Computed values

At the PBE-D4 level, LAU-type SiO2 (216 K, 3 bar) (Kr/Ar mixture, 10% Kr) shows a selectivity coefficient of 74.9.